First-principles data

[DFT-PBEsol] monoclinic gallium oxide, migration of the Ar interstitial, path: the lowest for long-range travel along one line, charge 0 (remark: not checked against measurements): migration barrier = 0.29 eV, migration volume (positive if pressure raises the barrier) = 0.2 Å³, slope of the migration barrier with tensile biaxial strain in the (001) plane = -3 meV/%, slope of the migration barrier with tensile strain under uniaxial stress along [100] = 8 meV/%
[rev-vdW-DF2] reaction Mo(C6H6)(CO)3(g) + O3(g) → Mo(s) + C6H6(g) + 3 CO2(g) (remark: this method missed its lab check, putting depositions too far uphill): electronic reaction energy = -8.56 eV, reaction free energy with each gas at 1 bar (200 °C) = -9.63 eV, reaction free energy with each gas at 1 bar (300 °C) = -9.87 eV, reaction free energy with each gas at 1 bar (400 °C) = -10.09 eV